Simulation summary

We ran PBE on Au1 Cu1 In1 Sb1(11-20) surface (space group P3m1) (4.3 Å thick) and found that its surface energy γ is 0.60 J/m2. We ran AM05 on a neutral V_Mg center in periclase (MgO) (32-site supercell, μ_O at the O-rich limit) (remark: doubtful: it includes the strain energy of another functional's geometry) and found that its energy of formation is 3.07 eV.